Simulation summary

Li2PbCl6 (space group P312) was studied in hybrid DFT (HSE06), where its calculated E_gap equals 2.29 eV.
Within HSE (32% exact exchange), Si in Al35Ga11B2N48 at −1.5% strain is found to have an energy relative to the unstrained binaries of 107 meV per cation.
Ra3ClF5 (space group R3m) was studied in DFT (r2SCAN), where its crystal density equals 6.52 g/cm³, its E_compound − E_competing phases equals 77 meV atom⁻¹ and its E_coh per atom equals 4.92 eV atom⁻¹.
Within DFT (PBE), Ni3VS4 (space group P-43m) is found to have a net magnetization of 0.26 μB per atom.